The (1 1 1) facet of antifluorite Na<sub>2</sub>S [#225] (7.5 Å thick film) was studied in DFT (r2SCAN), where its electron affinity equals 1.23 eV. Within GFN1-xTB (tight binding), a neutral Te interstitial in Mo3S4SeTe [Cm] (27-atom cell) (remark: doubtful: it relaxed to a cell whose proportions differ from the given one's by over 8%) is found to have a theoretical widest gap near the Fermi level of 0.494 eV and a theoretical gap between filled and empty levels of 0.494 eV.